crystal & symmetry & case & theory & remark & result & experiment \\
\hline
orthorhombic FeRhO4 & Cmmm & - & r2SCAN & - & G-modulus 84 GPa; Young's modulus 219 GPa & - \\
monoclinic SrAuO2 & C2/m & - & HSE06 with spin-orbit coupling where it matters, at 300 K & - & HSE06 electron DOS mass 1.13 mₑ & - \\
monoclinic InHf6N3 & P21/m & (30-1) face & r2SCAN & - & work function φ 4.00 eV & - \\
tetragonal CsZnF4 & P4/mmm & - & r2SCAN & - & computed band gap 0.00 eV & - \\
orthorhombic Cr11Si24S & F222 & - & r2SCANh & - & magnetization M 0.00 μB per atom & - \\
rhombohedral KZn4As2P & R-3m & - & r2SCAN+rVV10 & - & magnetization M 0.00 μB per atom & - \\
orthorhombic Fe2Rh & Cmcm & (010) face & r2SCAN & - & γ_surf 2.13 J m-2 & - \\
CrHf7Zr8O32 & I-42m & - & HSE06 & - & computed band gap 4.08 eV & - \\
hexagonal YIr3B2 & P6/mmm & (10-10) face, slab: large & r2SCAN & - & adsorption energy E_ads of C at the r2SCAN level 1.44 eV; adsorption energy E_ads of O at the r2SCAN level -1.94 eV; E_ads(C) − E_ads(O) (r2SCAN) 3.376 eV & - \\
hexagonal Cu6AuGe & P-6m2 & - & r2SCAN & - & compression modulus 152 GPa & - \\
AlRuO4 & P21/c & interstitial Se & r2SCAN & with one Al atom pushed out of its site & partial atomic volume of a single added Se atom 12.7 Å^3 & - \\
monoclinic KVSi2O6 & C2/c & - & r2SCAN+U & - & ρ 3.52 g/cm^3; signed distance to the hull of all other phases (positive above) 11 meV/atom & - \\
monoclinic BaCrTeO6 & C2 & - & r2SCAN+U & - & ρ 5.16 g/cm^3; signed distance to the hull of all other phases (positive above) 19 meV/atom & - \\
rock salt niobium carbide & - & - & r2SCAN+rVV10 & - & compression modulus 317 GPa & bulk modulus = 307 GPa (initial value from lattice parameter compression, shock-based marker pressure scale, high-pressure X-ray diffraction) \\
Mg2PdAl3 & R-3m & - & r2SCAN & - & G-modulus 50 GPa; Young's modulus 126 GPa & - \\
Cd3TeSe2 & Cc & (010) surface & r2SCAN+rVV10 & - & γ_surf 0.41 J m-2 & - \\